Simulation summary

formula & system & theory & remark & result \\
\hline
GaAs (F-43m) with 6.25% of the Ga atoms replaced by Mg (1.4×10²¹ cm⁻³) & periodically repeated neutral dopants, lattice constants fixed at the undoped r2SCAN values, no SOC & r2SCAN & not checked against measurements & conduction valley offset ΔE$_{L}$ from the band edge (undoped host) 0.411 eV; change with doping in the height of the L valley above the conduction band edge -0.041 eV \\
SiGe (F-43m) with 6.25% of the Si atoms replaced by C (1.5×10²¹ cm⁻³) & periodically doped ordered alloy, neutral impurities, r2SCAN cell parameters from before doping, excluding SOC & r2SCAN & not checked against measurements & conduction valley offset ΔE$_{L}$ from the band edge (undoped host) 0.421 eV \\